DFT results

formula	space group	case	theory	largest spin moment on one atom [μB]
TlNiInF6	P312	on the lattice of TlNiGaF6	SCAN+rVV10	1.742